Relaxed structures from a DFT study of these cases:
- a 2-atom Ni cluster on bare Si(100), with buckled dimers (p(2×2))
- a single Ni adatom on bare Si(100), with buckled dimers (p(2×2))
- a 3-atom Ni cluster on bare Si(100), with buckled dimers (p(2×2))
- a 4-atom Ni cluster on bare Si(100), with buckled dimers (p(2×2))
- a 5-atom Ni cluster on bare Si(100), with buckled dimers (p(2×2))
- a 6-atom Ni cluster on bare Si(100), with buckled dimers (p(2×2))

They can include metastable forms and reference structures, such as a clean host or a free molecule. Learned potentials proposed many of the starting structures, and made any amorphous part.

A slab (H16Ni5Si56), relaxed in r2SCAN+rVV10 with the first 32 atoms held:
77
Lattice="10.8715 0 0 0 10.8715 0 0 0 27.7" pbc="T T F"
H 0.814 0.798 2.007
H 6.227 0.815 2
H 1.92 1.904 2.007
H 7.338 1.927 2
H 3.515 3.532 2.007
H 8.969 3.509 2
H 4.622 4.638 2.007
H 10.08 4.621 2
H 6.25 6.233 2.007
H 0.791 6.251 2
H 7.356 7.34 2.007
H 1.903 7.362 2
H 3.533 8.945 2
H 8.951 8.968 2.007
H 4.644 10.056 2
H 10.057 10.074 2.007
Si 0 0 2.928
Si 5.436 0 2.928
Si 2.718 2.718 2.928
Si 8.154 2.718 2.928
Si 0 5.436 2.928
Si 5.436 5.436 2.928
Si 2.718 8.154 2.928
Si 8.154 8.154 2.928
Si 4.077 1.359 4.287
Si 9.513 1.359 4.287
Si 1.359 4.077 4.287
Si 6.795 4.077 4.287
Si 4.077 6.795 4.287
Si 9.513 6.795 4.287
Si 1.359 9.513 4.287
Si 6.795 9.513 4.287
Si 8.141 0.04 5.624
Si 2.76 5.402 5.638
Si 8.162 5.399 5.632
Si 0.058 8.115 5.609
Si 5.395 8.177 5.626
Si 2.698 0.009 5.684
Si 0.002 2.699 5.658
Si 5.454 2.718 5.687
Si 9.57 9.541 6.84
Si 6.732 6.753 6.889
Si 9.467 3.982 7.025
Si 4.07 4.072 7.043
Si 1.475 6.792 6.983
Si 1.337 1.381 7.057
Si 6.82 1.362 7.094
Si 4.062 9.514 7.063
Si 8.094 8.233 8.008
Si 0.007 10.783 8.33
Si 5.402 0.024 8.432
Si 2.66 2.781 8.434
Si 0.17 5.205 8.412
Si 5.476 5.421 8.366
Si 2.956 8.068 8.597
Si 8.237 2.486 8.653
Ni 0.886 7.224 9.074
Ni 9.019 4.542 9.174
Si 9.441 6.939 9.349
Si 6.881 9.45 9.556
Si 4.131 1.501 9.792
Si 6.784 4.121 9.804
Si 1.326 9.426 9.775
Si 9.654 1.037 10.004
Si 4.35 6.717 10.052
Si 1.351 3.956 10.166
Si 2.133 0.583 10.598
Ni 10.612 5.642 10.774
Si 3.651 4.527 10.892
Ni 2.15 6.026 10.866
Si 6.543 7.513 10.866
Si 8.719 9.882 10.926
Si 8.236 5.549 11.082
Si 0.218 7.861 11.197
Si 0.508 2.039 11.305
Si 5.3 2.963 11.301
Ni 8.836 7.703 11.438

A slab (H16Ni5Si56), relaxed in r2SCAN+rVV10 with the first 32 atoms held:
77
Lattice="10.8715 0 0 0 10.8715 0 0 0 27.7" pbc="T T F"
H 0.814 0.798 2.007
H 6.227 0.815 2
H 1.92 1.904 2.007
H 7.338 1.927 2
H 3.515 3.532 2.007
H 8.969 3.509 2
H 4.622 4.638 2.007
H 10.08 4.621 2
H 6.25 6.233 2.007
H 0.791 6.251 2
H 7.356 7.34 2.007
H 1.903 7.362 2
H 3.533 8.945 2
H 8.951 8.968 2.007
H 4.644 10.056 2
H 10.057 10.074 2.007
Si 0 0 2.928
Si 5.436 0 2.928
Si 2.718 2.718 2.928
Si 8.154 2.718 2.928
Si 0 5.436 2.928
Si 5.436 5.436 2.928
Si 2.718 8.154 2.928
Si 8.154 8.154 2.928
Si 4.077 1.359 4.287
Si 9.513 1.359 4.287
Si 1.359 4.077 4.287
Si 6.795 4.077 4.287
Si 4.077 6.795 4.287
Si 9.513 6.795 4.287
Si 1.359 9.513 4.287
Si 6.795 9.513 4.287
Si 5.475 2.694 5.584
Si 10.829 2.772 5.629
Si 8.188 5.408 5.64
Si 2.737 0.012 5.656
Si 2.682 5.438 5.671
Si 0.019 8.126 5.671
Si 5.4 8.222 5.654
Si 8.116 10.865 5.676
Si 1.257 1.322 6.887
Si 4.005 3.927 6.862
Si 6.719 6.723 6.863
Si 6.872 1.458 7.049
Si 9.435 9.436 6.966
Si 9.577 4.152 7.093
Si 1.416 6.843 7.097
Si 4.13 9.625 7.12
Ni 4.539 1.483 7.429
Si 10.73 0.073 8.25
Si 5.304 5.436 8.168
Si 2.526 2.425 8.482
Si 8.37 2.78 8.53
Si 0.112 5.475 8.506
Si 2.716 8.296 8.465
Ni 8.313 0.4 8.562
Si 7.791 7.641 8.696
Si 5.538 10.765 8.709
Ni 4.519 3.394 8.994
Ni 9.382 9.117 9.189
Ni 6.46 1.891 9.302
Si 4.229 6.913 9.644
Si 6.723 4.182 9.658
Si 1.248 9.685 9.699
Si 1.432 4.033 9.827
Si 9.831 6.962 9.931
Si 9.816 1.511 9.955
Si 7.196 9.71 9.982
Si 4.297 1.404 10.141
Si 2.08 0.896 10.448
Si 3.526 4.832 10.517
Si 7.806 6.027 10.578
Si 6.202 7.725 10.646
Si 8.964 10.518 11.227
Si 5.187 3.314 11.347
Si 10.626 8.731 11.277
Si 0.544 2.478 11.413

A slab (H16Ni5Si56), relaxed in r2SCAN+rVV10 with the first 32 atoms held:
77
Lattice="10.8715 0 0 0 10.8715 0 0 0 27.7" pbc="T T F"
H 0.814 0.798 2.007
H 6.227 0.815 2
H 1.92 1.904 2.007
H 7.338 1.927 2
H 3.515 3.532 2.007
H 8.969 3.509 2
H 4.622 4.638 2.007
H 10.08 4.621 2
H 6.25 6.233 2.007
H 0.791 6.251 2
H 7.356 7.34 2.007
H 1.903 7.362 2
H 3.533 8.945 2
H 8.951 8.968 2.007
H 4.644 10.056 2
H 10.057 10.074 2.007
Si 0 0 2.928
Si 5.436 0 2.928
Si 2.718 2.718 2.928
Si 8.154 2.718 2.928
Si 0 5.436 2.928
Si 5.436 5.436 2.928
Si 2.718 8.154 2.928
Si 8.154 8.154 2.928
Si 4.077 1.359 4.287
Si 9.513 1.359 4.287
Si 1.359 4.077 4.287
Si 6.795 4.077 4.287
Si 4.077 6.795 4.287
Si 9.513 6.795 4.287
Si 1.359 9.513 4.287
Si 6.795 9.513 4.287
Si 5.469 2.696 5.622
Si 10.843 2.744 5.634
Si 8.171 5.419 5.633
Si 0.046 8.115 5.628
Si 5.407 8.172 5.638
Si 2.727 10.854 5.638
Si 8.131 0.032 5.668
Si 2.684 5.476 5.678
Si 1.363 1.376 6.905
Si 4.094 4.085 6.879
Si 6.785 6.778 6.903
Si 9.517 9.488 6.872
Si 6.727 1.325 7.083
Si 9.507 4.093 7.058
Si 1.347 6.797 7.113
Si 4.027 9.489 7.059
Si 0.042 0.144 8.349
Ni 8.593 0.422 8.283
Si 2.658 2.732 8.257
Si 5.46 5.506 8.309
Si 8.055 8.164 8.251
Si 10.84 5.348 8.524
Si 5.371 10.745 8.509
Si 8.308 2.774 8.586
Si 2.791 8.164 8.563
Ni 4.717 3.447 8.992
Ni 9.999 9.096 9.072
Ni 6.457 1.709 9.306
Ni 0.837 7.289 9.293
Si 4.066 1.376 9.822
Si 1.355 3.933 9.806
Si 4.26 6.835 9.838
Si 9.46 6.877 9.805
Si 6.751 9.362 9.82
Si 6.752 4.034 9.899
Si 1.266 9.483 9.916
Si 9.67 1.514 10.031
Si 1.974 0.698 10.518
Si 3.476 4.708 10.488
Si 7.392 6.148 10.53
Si 8.768 10.292 10.613
Si 5.855 7.74 11.345
Si 0.532 2.356 11.393
Si 5.045 3.038 11.354
Si 10.397 8.539 11.367

A slab (H16Ni5Si56, net moment 1 μB), relaxed in r2SCAN+rVV10 with the first 32 atoms held:
77
Lattice="10.8715 0 0 0 10.8715 0 0 0 27.7" pbc="T T F"
H 0.814 0.798 2.007
H 6.227 0.815 2
H 1.92 1.904 2.007
H 7.338 1.927 2
H 3.515 3.532 2.007
H 8.969 3.509 2
H 4.622 4.638 2.007
H 10.08 4.621 2
H 6.25 6.233 2.007
H 0.791 6.251 2
H 7.356 7.34 2.007
H 1.903 7.362 2
H 3.533 8.945 2
H 8.951 8.968 2.007
H 4.644 10.056 2
H 10.057 10.074 2.007
Si 0 0 2.928
Si 5.436 0 2.928
Si 2.718 2.718 2.928
Si 8.154 2.718 2.928
Si 0 5.436 2.928
Si 5.436 5.436 2.928
Si 2.718 8.154 2.928
Si 8.154 8.154 2.928
Si 4.077 1.359 4.287
Si 9.513 1.359 4.287
Si 1.359 4.077 4.287
Si 6.795 4.077 4.287
Si 4.077 6.795 4.287
Si 9.513 6.795 4.287
Si 1.359 9.513 4.287
Si 6.795 9.513 4.287
Si 8.125 0.035 5.622
Si 5.435 2.705 5.639
Si 0.034 8.102 5.631
Si 2.783 10.837 5.609
Si 10.826 2.763 5.651
Si 8.166 5.41 5.65
Si 2.711 5.475 5.708
Si 5.371 8.203 5.663
Si 1.472 1.425 6.811
Si 9.518 9.503 6.849
Si 6.74 6.785 6.899
Si 6.725 1.323 7.041
Si 4.158 4.12 6.975
Si 9.476 4.087 7.121
Si 1.327 6.799 7.133
Si 4.016 9.523 7.148
Si 0.288 10.762 8.043
Si 8.026 8.206 8.194
Si 2.617 2.831 8.281
Si 8.09 2.693 8.487
Si 10.755 5.527 8.533
Si 5.556 5.568 8.513
Si 5.29 0.033 8.608
Si 2.599 8.204 8.578
Ni 7.591 0.363 8.969
Ni 4.744 3.533 9.126
Ni 9.585 9.553 9.243
Si 9.778 1.161 9.297
Si 1.153 3.963 9.777
Si 4.071 6.844 9.843
Si 9.348 7.015 9.785
Si 6.663 9.325 9.803
Si 3.743 1.442 9.89
Si 1.033 9.45 9.929
Si 6.797 3.731 10.32
Ni 5.963 1.569 10.356
Si 7.269 6.029 10.377
Si 3.291 4.709 10.505
Si 1.601 0.75 10.599
Ni 8.449 2.058 10.759
Si 8.443 10.607 11.087
Si 10.812 2.363 11.161
Si 5.799 7.676 11.293
Si 10.12 8.696 11.398
Si 4.706 3.093 11.556

A slab (H16Ni5Si56), relaxed in r2SCAN+rVV10 with the first 32 atoms held:
77
Lattice="10.8715 0 0 0 10.8715 0 0 0 27.7" pbc="T T F"
H 0.814 0.798 2.007
H 6.227 0.815 2
H 1.92 1.904 2.007
H 7.338 1.927 2
H 3.515 3.532 2.007
H 8.969 3.509 2
H 4.622 4.638 2.007
H 10.08 4.621 2
H 6.25 6.233 2.007
H 0.791 6.251 2
H 7.356 7.34 2.007
H 1.903 7.362 2
H 3.533 8.945 2
H 8.951 8.968 2.007
H 4.644 10.056 2
H 10.057 10.074 2.007
Si 0 0 2.928
Si 5.436 0 2.928
Si 2.718 2.718 2.928
Si 8.154 2.718 2.928
Si 0 5.436 2.928
Si 5.436 5.436 2.928
Si 2.718 8.154 2.928
Si 8.154 8.154 2.928
Si 4.077 1.359 4.287
Si 9.513 1.359 4.287
Si 1.359 4.077 4.287
Si 6.795 4.077 4.287
Si 4.077 6.795 4.287
Si 9.513 6.795 4.287
Si 1.359 9.513 4.287
Si 6.795 9.513 4.287
Si 8.097 0.022 5.636
Si 0.005 2.736 5.624
Si 8.182 5.427 5.618
Si 0.04 8.105 5.621
Si 5.396 8.19 5.642
Si 5.453 2.704 5.679
Si 2.705 5.429 5.683
Si 2.752 10.847 5.656
Si 9.511 9.498 6.833
Si 1.366 1.357 6.926
Si 6.815 6.827 6.875
Si 4.077 4.039 7.015
Si 9.621 4.173 6.997
Si 6.806 1.396 7.105
Si 1.366 6.793 7.091
Si 4.065 9.494 7.119
Si 10.837 10.827 8.144
Si 8.184 8.184 8.18
Si 8.22 2.873 8.272
Ni 4.921 2.213 8.417
Si 2.63 2.477 8.531
Si 0.08 5.419 8.515
Si 2.69 8.135 8.509
Si 5.753 5.73 8.6
Si 5.298 10.822 8.641
Ni 4.001 4.42 9.189
Ni 6.501 3.772 9.364
Ni 7.13 1.271 9.53
Si 9.556 1.342 9.466
Si 9.33 6.706 9.681
Si 6.895 9.42 9.703
Si 1.183 9.531 9.681
Si 1.419 4.004 9.92
Si 3.824 6.619 9.944
Si 4 1.166 10.267
Si 7.431 5.525 10.483
Si 5.929 7.377 10.546
Si 9.977 8.828 10.472
Si 1.766 0.746 10.586
Si 4.834 3.223 11.04
Si 0.136 2.324 11.136
Si 8.482 10.482 11.117
Si 7.169 3.192 11.448
Si 3.058 4.919 11.392
Ni 8.829 1.749 11.497

A slab (H16Ni5Si56), relaxed in r2SCAN+rVV10 with the first 32 atoms held:
77
Lattice="10.8715 0 0 0 10.8715 0 0 0 27.7" pbc="T T F"
H 0.814 0.798 2.007
H 6.227 0.815 2
H 1.92 1.904 2.007
H 7.338 1.927 2
H 3.515 3.532 2.007
H 8.969 3.509 2
H 4.622 4.638 2.007
H 10.08 4.621 2
H 6.25 6.233 2.007
H 0.791 6.251 2
H 7.356 7.34 2.007
H 1.903 7.362 2
H 3.533 8.945 2
H 8.951 8.968 2.007
H 4.644 10.056 2
H 10.057 10.074 2.007
Si 0 0 2.928
Si 5.436 0 2.928
Si 2.718 2.718 2.928
Si 8.154 2.718 2.928
Si 0 5.436 2.928
Si 5.436 5.436 2.928
Si 2.718 8.154 2.928
Si 8.154 8.154 2.928
Si 4.077 1.359 4.287
Si 9.513 1.359 4.287
Si 1.359 4.077 4.287
Si 6.795 4.077 4.287
Si 4.077 6.795 4.287
Si 9.513 6.795 4.287
Si 1.359 9.513 4.287
Si 6.795 9.513 4.287
Si 5.451 2.692 5.604
Si 10.834 2.756 5.646
Si 2.685 5.459 5.644
Si 0.053 8.096 5.646
Si 5.373 8.181 5.577
Si 8.157 10.867 5.638
Si 8.182 5.45 5.704
Si 2.76 10.854 5.659
Si 1.378 1.395 6.895
Si 4.109 4.139 6.91
Si 6.791 6.9 6.921
Si 9.605 9.545 6.91
Si 6.911 1.34 7.135
Si 9.538 4.101 7.13
Si 1.38 6.778 7.118
Si 4.067 9.51 7.133
Ni 6.404 9.262 7.279
Ni 4.851 2.038 7.704
Si 0.089 0.026 8.237
Si 2.68 2.764 8.232
Si 5.465 5.449 8.263
Si 0.028 5.447 8.548
Si 2.721 8.148 8.523
Si 8.295 8.428 8.485
Si 8.27 2.69 8.559
Ni 7.784 10.736 8.75
Si 5.403 10.794 8.706
Ni 6.308 7.503 9.109
Ni 6.364 1.882 9.662
Si 6.702 4.129 9.744
Si 9.697 1.242 9.785
Si 1.395 3.947 9.815
Si 1.254 9.518 9.774
Si 4.069 1.597 9.851
Si 4.162 6.801 9.862
Si 9.612 6.972 9.859
Si 6.625 9.501 10.362
Si 2.031 0.723 10.476
Si 3.534 4.662 10.481
Si 7.526 6.166 10.581
Si 8.845 10.101 10.733
Si 0.449 2.267 11.246
Si 5.128 3.157 11.349
Si 10.591 8.548 11.332
Si 5.804 7.573 11.478

A slab (H16Ni5Si56), relaxed in r2SCAN+rVV10 with the first 32 atoms held:
77
Lattice="10.8715 0 0 0 10.8715 0 0 0 27.7" pbc="T T F"
H 0.814 0.798 2.007
H 6.227 0.815 2
H 1.92 1.904 2.007
H 7.338 1.927 2
H 3.515 3.532 2.007
H 8.969 3.509 2
H 4.622 4.638 2.007
H 10.08 4.621 2
H 6.25 6.233 2.007
H 0.791 6.251 2
H 7.356 7.34 2.007
H 1.903 7.362 2
H 3.533 8.945 2
H 8.951 8.968 2.007
H 4.644 10.056 2
H 10.057 10.074 2.007
Si 0 0 2.928
Si 5.436 0 2.928
Si 2.718 2.718 2.928
Si 8.154 2.718 2.928
Si 0 5.436 2.928
Si 5.436 5.436 2.928
Si 2.718 8.154 2.928
Si 8.154 8.154 2.928
Si 4.077 1.359 4.287
Si 9.513 1.359 4.287
Si 1.359 4.077 4.287
Si 6.795 4.077 4.287
Si 4.077 6.795 4.287
Si 9.513 6.795 4.287
Si 1.359 9.513 4.287
Si 6.795 9.513 4.287
Si 8.095 0.03 5.619
Si 10.837 2.782 5.619
Si 0.035 8.096 5.623
Si 2.771 10.842 5.623
Si 5.428 2.705 5.668
Si 2.7 5.448 5.681
Si 8.162 5.449 5.668
Si 5.419 8.177 5.681
Si 1.371 1.38 6.812
Si 9.498 9.497 6.812
Si 4.12 4.122 7.016
Si 6.747 6.757 7.015
Si 6.769 1.355 7.07
Si 9.513 4.107 7.071
Si 1.333 6.777 7.096
Si 4.09 9.543 7.096
Si 0.016 10.857 8.002
Si 8.171 2.7 8.385
Si 5.737 5.137 8.367
Si 2.745 8.127 8.407
Si 5.418 0.053 8.537
Si 10.821 5.453 8.538
Si 2.27 2.295 8.718
Si 8.579 8.602 8.717
Ni 6.092 3.025 9.249
Ni 3.742 3.887 9.242
Ni 7.855 4.784 9.243
Ni 6.987 7.132 9.241
Si 9.619 1.253 9.489
Si 1.282 9.591 9.494
Si 1.488 4.276 9.902
Si 9.235 6.606 9.949
Si 6.597 9.385 9.9
Si 4.267 1.64 9.95
Si 3.924 6.945 10.066
Ni 5.478 5.396 10.503
Si 2.257 0.594 10.579
Si 0.592 2.227 10.589
Si 10.28 8.616 10.579
Si 8.646 10.279 10.588
Si 7.145 3.736 11.142
Si 3.093 5.157 11.342
Si 5.711 7.782 11.338
Si 4.804 3.331 11.527
Si 7.54 6.078 11.525

A slab (H16Ni5Si56), relaxed in r2SCAN+rVV10 with the first 32 atoms held:
77
Lattice="10.8715 0 0 0 10.8715 0 0 0 27.7" pbc="T T F"
H 0.814 0.798 2.007
H 6.227 0.815 2
H 1.92 1.904 2.007
H 7.338 1.927 2
H 3.515 3.532 2.007
H 8.969 3.509 2
H 4.622 4.638 2.007
H 10.08 4.621 2
H 6.25 6.233 2.007
H 0.791 6.251 2
H 7.356 7.34 2.007
H 1.903 7.362 2
H 3.533 8.945 2
H 8.951 8.968 2.007
H 4.644 10.056 2
H 10.057 10.074 2.007
Si 0 0 2.928
Si 5.436 0 2.928
Si 2.718 2.718 2.928
Si 8.154 2.718 2.928
Si 0 5.436 2.928
Si 5.436 5.436 2.928
Si 2.718 8.154 2.928
Si 8.154 8.154 2.928
Si 4.077 1.359 4.287
Si 9.513 1.359 4.287
Si 1.359 4.077 4.287
Si 6.795 4.077 4.287
Si 4.077 6.795 4.287
Si 9.513 6.795 4.287
Si 1.359 9.513 4.287
Si 6.795 9.513 4.287
Si 8.108 0.029 5.638
Si 8.212 5.378 5.639
Si 2.663 5.474 5.633
Si 0.016 8.129 5.646
Si 2.753 10.839 5.593
Si 5.44 2.697 5.652
Si 10.865 2.76 5.681
Si 5.434 8.186 5.666
Si 1.425 1.371 6.887
Si 4.073 4.125 6.887
Si 6.848 6.793 6.86
Si 9.521 9.541 6.892
Si 6.772 1.363 7.092
Si 9.493 4.044 7.139
Si 1.27 6.739 7.095
Si 4.002 9.407 7.096
Ni 3.844 0.851 7.464
Si 10.793 0.071 8.226
Si 5.328 5.54 8.224
Ni 5.937 8.534 8.279
Si 2.879 2.851 8.42
Si 8.284 8.304 8.426
Si 8.089 2.709 8.52
Si 2.594 8.003 8.541
Si 10.823 5.393 8.567
Si 5.609 10.844 8.622
Ni 1.977 0.791 9.026
Ni 7.288 6.406 9.054
Ni 3.681 9.832 9.306
Si 6.663 4.163 9.73
Si 9.428 1.208 9.776
Si 1.451 4.083 9.845
Si 1.22 9.533 9.755
Si 3.954 6.603 9.87
Si 4.014 1.17 10.047
Si 9.364 6.623 10.006
Si 6.905 9.576 10.111
Si 4.541 3.378 10.384
Si 9.982 8.794 10.443
Si 0.66 1.97 10.508
Si 5.995 7.488 10.662
Si 7.553 5.733 11.339
Si 2.153 0.267 11.376
Si 3.059 4.966 11.364
Si 8.637 10.509 11.411

A slab (H16Ni5Si56), relaxed in PBEsol with the first 32 atoms held:
77
Lattice="10.8715 0 0 0 10.8715 0 0 0 27.7" pbc="T T F"
H 0.814 0.798 2.007
H 6.227 0.815 2
H 1.92 1.904 2.007
H 7.338 1.927 2
H 3.515 3.532 2.007
H 8.969 3.509 2
H 4.622 4.638 2.007
H 10.08 4.621 2
H 6.25 6.233 2.007
H 0.791 6.251 2
H 7.356 7.34 2.007
H 1.903 7.362 2
H 3.533 8.945 2
H 8.951 8.968 2.007
H 4.644 10.056 2
H 10.057 10.074 2.007
Si 0 0 2.928
Si 5.436 0 2.928
Si 2.718 2.718 2.928
Si 8.154 2.718 2.928
Si 0 5.436 2.928
Si 5.436 5.436 2.928
Si 2.718 8.154 2.928
Si 8.154 8.154 2.928
Si 4.077 1.359 4.287
Si 9.513 1.359 4.287
Si 1.359 4.077 4.287
Si 6.795 4.077 4.287
Si 4.077 6.795 4.287
Si 9.513 6.795 4.287
Si 1.359 9.513 4.287
Si 6.795 9.513 4.287
Si 8.097 0.039 5.636
Si 8.223 5.367 5.635
Si 2.654 5.484 5.624
Si 0.018 8.13 5.638
Si 2.767 10.833 5.593
Si 5.428 2.702 5.652
Si 10.859 2.766 5.678
Si 5.432 8.19 5.664
Si 6.883 6.822 6.837
Si 1.461 1.398 6.86
Si 4.084 4.157 6.873
Si 9.535 9.559 6.871
Si 6.744 1.359 7.092
Si 9.493 4.039 7.147
Si 1.262 6.738 7.087
Si 4.011 9.416 7.097
Ni 3.982 0.9 7.403
Si 10.829 0.077 8.208
Si 5.331 5.58 8.23
Ni 5.921 8.504 8.288
Si 2.91 2.86 8.4
Si 8.298 8.315 8.403
Si 8.085 2.696 8.513
Si 2.608 7.996 8.518
Si 10.827 5.397 8.566
Si 5.646 10.835 8.662
Ni 2.055 0.778 8.958
Ni 7.319 6.391 9.017
Ni 3.72 9.809 9.312
Si 6.683 4.179 9.718
Si 1.252 9.534 9.726
Si 9.449 1.197 9.755
Si 1.487 4.105 9.83
Si 3.942 6.607 9.885
Si 9.376 6.636 10.003
Si 4.056 1.172 10.051
Si 6.993 9.579 10.105
Si 4.534 3.42 10.327
Si 0.703 1.967 10.428
Si 9.985 8.831 10.393
Si 6.009 7.499 10.606
Si 2.174 0.274 11.342
Si 7.551 5.754 11.333
Si 3.066 4.968 11.391
Si 8.694 10.536 11.446

A slab (H16Ni5Si56), relaxed in rev-vdW-DF2 with the first 32 atoms held:
77
Lattice="10.8715 0 0 0 10.8715 0 0 0 27.7" pbc="T T F"
H 0.814 0.798 2.007
H 6.227 0.815 2
H 1.92 1.904 2.007
H 7.338 1.927 2
H 3.515 3.532 2.007
H 8.969 3.509 2
H 4.622 4.638 2.007
H 10.08 4.621 2
H 6.25 6.233 2.007
H 0.791 6.251 2
H 7.356 7.34 2.007
H 1.903 7.362 2
H 3.533 8.945 2
H 8.951 8.968 2.007
H 4.644 10.056 2
H 10.057 10.074 2.007
Si 0 0 2.928
Si 5.436 0 2.928
Si 2.718 2.718 2.928
Si 8.154 2.718 2.928
Si 0 5.436 2.928
Si 5.436 5.436 2.928
Si 2.718 8.154 2.928
Si 8.154 8.154 2.928
Si 4.077 1.359 4.287
Si 9.513 1.359 4.287
Si 1.359 4.077 4.287
Si 6.795 4.077 4.287
Si 4.077 6.795 4.287
Si 9.513 6.795 4.287
Si 1.359 9.513 4.287
Si 6.795 9.513 4.287
Si 2.661 5.473 5.641
Si 0.019 8.125 5.645
Si 2.757 10.851 5.619
Si 8.097 0.03 5.659
Si 5.432 2.693 5.654
Si 10.857 2.772 5.694
Si 8.205 5.39 5.659
Si 5.428 8.196 5.673
Si 1.439 1.395 6.907
Si 4.076 4.117 6.892
Si 6.832 6.81 6.892
Si 9.537 9.54 6.899
Si 6.735 1.354 7.122
Si 1.264 6.734 7.105
Si 4.019 9.436 7.11
Si 9.485 4.05 7.168
Ni 4.087 0.927 7.441
Si 10.833 0.062 8.229
Si 5.339 5.516 8.249
Ni 5.99 8.604 8.37
Si 8.085 2.695 8.546
Si 2.922 2.864 8.474
Si 2.615 8.01 8.524
Si 8.331 8.321 8.481
Si 10.837 5.391 8.602
Si 5.681 0.042 8.824
Ni 2.094 0.798 9.019
Ni 7.334 6.39 9.075
Ni 3.766 9.806 9.341
Si 9.489 1.217 9.79
Si 6.669 4.152 9.783
Si 1.249 9.531 9.763
Si 1.524 4.155 9.907
Si 3.991 6.637 9.884
Si 9.4 6.612 10.082
Si 4.048 1.163 10.222
Si 7.052 9.619 10.223
Si 0.727 2.015 10.511
Si 4.508 3.429 10.452
Si 10.006 8.808 10.51
Si 6.047 7.531 10.689
Si 2.125 0.262 11.447
Si 7.563 5.724 11.411
Si 3.074 5.071 11.491
Si 8.761 10.583 11.56

A slab (H16Ni5Si56), relaxed in PBEsol with the first 32 atoms held:
77
Lattice="10.8715 0 0 0 10.8715 0 0 0 27.7" pbc="T T F"
H 0.814 0.798 2.007
H 6.227 0.815 2
H 1.92 1.904 2.007
H 7.338 1.927 2
H 3.515 3.532 2.007
H 8.969 3.509 2
H 4.622 4.638 2.007
H 10.08 4.621 2
H 6.25 6.233 2.007
H 0.791 6.251 2
H 7.356 7.34 2.007
H 1.903 7.362 2
H 3.533 8.945 2
H 8.951 8.968 2.007
H 4.644 10.056 2
H 10.057 10.074 2.007
Si 0 0 2.928
Si 5.436 0 2.928
Si 2.718 2.718 2.928
Si 8.154 2.718 2.928
Si 0 5.436 2.928
Si 5.436 5.436 2.928
Si 2.718 8.154 2.928
Si 8.154 8.154 2.928
Si 4.077 1.359 4.287
Si 9.513 1.359 4.287
Si 1.359 4.077 4.287
Si 6.795 4.077 4.287
Si 4.077 6.795 4.287
Si 9.513 6.795 4.287
Si 1.359 9.513 4.287
Si 6.795 9.513 4.287
Si 5.457 2.684 5.602
Si 10.83 2.757 5.647
Si 2.683 5.461 5.636
Si 0.059 8.091 5.641
Si 5.369 8.189 5.582
Si 8.166 10.853 5.623
Si 8.183 5.448 5.705
Si 2.765 10.854 5.659
Si 1.395 1.41 6.892
Si 4.128 4.166 6.897
Si 6.826 6.949 6.911
Si 9.624 9.556 6.901
Si 6.894 1.291 7.107
Si 9.521 4.082 7.134
Si 1.38 6.774 7.112
Si 4.086 9.523 7.131
Ni 6.463 9.39 7.211
Ni 4.89 2.101 7.728
Si 0.103 0.041 8.237
Si 2.696 2.792 8.222
Si 5.478 5.492 8.243
Si 0.017 5.446 8.534
Si 2.729 8.153 8.501
Si 8.303 8.491 8.495
Si 8.244 2.651 8.555
Si 5.395 10.811 8.723
Ni 7.787 10.833 8.803
Ni 6.308 7.565 9.07
Ni 6.349 1.903 9.735
Si 6.69 4.14 9.716
Si 9.721 1.257 9.791
Si 1.393 3.961 9.803
Si 4.172 6.828 9.846
Si 9.62 6.994 9.837
Si 1.254 9.502 9.763
Si 4.065 1.628 9.854
Si 2.005 0.737 10.394
Si 3.559 4.662 10.411
Si 6.649 9.527 10.384
Si 7.526 6.189 10.531
Si 8.898 10.086 10.719
Si 0.466 2.281 11.25
Si 10.619 8.53 11.342
Si 5.135 3.188 11.366
Si 5.813 7.579 11.463

A slab (H16Ni5Si56), relaxed in rev-vdW-DF2 with the first 32 atoms held:
77
Lattice="10.8715 0 0 0 10.8715 0 0 0 27.7" pbc="T T F"
H 0.814 0.798 2.007
H 6.227 0.815 2
H 1.92 1.904 2.007
H 7.338 1.927 2
H 3.515 3.532 2.007
H 8.969 3.509 2
H 4.622 4.638 2.007
H 10.08 4.621 2
H 6.25 6.233 2.007
H 0.791 6.251 2
H 7.356 7.34 2.007
H 1.903 7.362 2
H 3.533 8.945 2
H 8.951 8.968 2.007
H 4.644 10.056 2
H 10.057 10.074 2.007
Si 0 0 2.928
Si 5.436 0 2.928
Si 2.718 2.718 2.928
Si 8.154 2.718 2.928
Si 0 5.436 2.928
Si 5.436 5.436 2.928
Si 2.718 8.154 2.928
Si 8.154 8.154 2.928
Si 4.077 1.359 4.287
Si 9.513 1.359 4.287
Si 1.359 4.077 4.287
Si 6.795 4.077 4.287
Si 4.077 6.795 4.287
Si 9.513 6.795 4.287
Si 1.359 9.513 4.287
Si 6.795 9.513 4.287
Si 5.449 2.686 5.624
Si 2.677 5.468 5.647
Si 5.375 8.185 5.602
Si 8.174 10.847 5.622
Si 10.832 2.755 5.666
Si 8.18 5.451 5.721
Si 0.056 8.093 5.654
Si 2.76 10.857 5.672
Si 1.391 1.403 6.926
Si 4.106 4.163 6.921
Si 9.619 9.549 6.926
Si 6.801 6.922 6.957
Si 6.916 1.273 7.128
Si 1.369 6.773 7.138
Si 9.512 4.08 7.162
Si 4.067 9.516 7.158
Ni 6.44 9.355 7.295
Ni 4.947 2.13 7.806
Si 0.087 0.041 8.276
Si 2.691 2.79 8.262
Si 5.456 5.47 8.294
Si 2.712 8.152 8.543
Si 8.309 8.492 8.548
Si 8.221 2.655 8.598
Si 0.003 5.448 8.572
Si 5.366 10.809 8.778
Ni 7.758 10.814 8.89
Ni 6.313 7.551 9.153
Si 9.7 1.258 9.84
Si 6.67 4.133 9.793
Si 1.249 9.516 9.818
Si 4.045 1.638 9.926
Ni 6.335 1.886 9.882
Si 1.376 3.958 9.852
Si 4.151 6.819 9.897
Si 9.616 6.992 9.905
Si 2.007 0.734 10.54
Si 3.518 4.676 10.542
Si 6.61 9.543 10.493
Si 7.526 6.173 10.63
Si 8.873 10.101 10.829
Si 0.426 2.301 11.334
Si 10.631 8.524 11.427
Si 5.111 3.191 11.491
Si 5.788 7.568 11.56
